DFT results

ordered Mg0.4Zn0.6Te (#119), (100) surface plane, 8.8 Å thick layer
functional: HSE12
electron affinity: 3.04 eV

Zn3PBrI2 (#6), neutral missing I atom (v_I) (3-fold site), 28-atom supercell, elemental reference states
functional: r2SCAN
formation energy: 3.20 eV

Mg2Pt6B (#225), neutral missing Mg atom (v_Mg), 36-atom supercell, elemental reference states
functional: SCAN+rVV10
remark: doubtful: it includes the strain energy of another functional's geometry
formation energy: 4.12 eV

CaVB4 (P6/mmm), (11-20) surface, 7.6 Å film
functional: BEEF-vdW
remark: doubtful: it includes the strain energy of another functional's geometry
surface energy: 2.25 J/m²

Mg2ZrRh (#216), neutral missing Rh atom (v_Rh), 32-atom supercell, elemental reference states
functional: r2SCAN
formation energy: 3.15 eV

Ti2MnIn (P4/mmm)
functional: r2SCAN
formation energy: -0.21 eV per atom

V3PN (Cmcm), (110) surface, 8.8 Å film
functional: PET-MAD-S 1.6 (machine-learned potential)
surface energy: 2.35 J/m²

TiTaMo2 (#99), neutral Mo antisite on the Ti site (Mo_Ti), supercell size: 32 atoms
functional: r2SCAN
mean outward shift of the defect site's first shell of neighbours: -0.008 Å
largest shift of a host atom: 0.047 Å